DFT results

Crystal & Symmetry & Case & Theory & Remark & Largest screened d-shell local moment in the paramagnetic phase [Bohr magnetons] & Largest instantaneous d-shell magnetic moment [Bohr magnetons] \\
\hline
1T-PtS$_{2}$ & - & vanadium substituting for Pt, 25% V & PBEsol+DMFT & - & 1.907 & 2.474 \\
tetragonal WFePd$_{6}$ & P4/mmm, tetragonal & - & PBEsol+DMFT & - & 2.946 & 3.017 \\
orthorhombic Cr$_{5}$Fe$_{3}$ & Cmmm, orthorhombic & - & PBEsol+DMFT & - & 1.845 & 2.385 \\
orthorhombic Hf$_{2}$ZrCrN$_{4}$ & Pmmm, orthorhombic & - & PBEsol+DMFT & - & 2.751 & 3.048 \\
SrFeRuO6 & P312 & - & PBEsol+DMFT & - & 2.909 & 3.152 \\
trigonal PbMn$_{2}$O$_{6}$ & P-31m, trigonal & (11-20) face, 7.4 Å film & PBEsol+DMFT & not the ground state & 2.840 & 3.071 \\
BaSrCrNbO6 & F-43m & - & PBEsol+DMFT & not the ground state & 2.891 & 3.047 \\
orthorhombic GeCu$_{2}$O$_{4}$ & Fddd, orthorhombic & Mo$_{Ge}$ center, 1 in 4 & PBEsol+DMFT & - & 1.514 & 2.007 \\